Calculated properties

- RbK3Na2Sb2 [P3m1]: DFT-LDA volume 35.4 A^3/atom